bare m-ZrO2(-111) surface, surface Zr atom (bonded to 6 O, and to F of the adsorbate; 1.1 Å below the adsorbate-free surface's top heavy atom) beside intact adsorbed XeF2, adsorption density 0.75 nm⁻²; HSE06 ΔSCF on r²SCAN+rVV10 geometries (remark: its lab check passed, but had no case like this; its calibration, in a metal, may not carry over; at best metastable, as a reacted form is lower; less sure for a transition metal in a compound); Zr 3d5/2 binding energy (referenced to the vacuum level of the adsorbate-free surface, calibrated to one measured line): 187.10 eV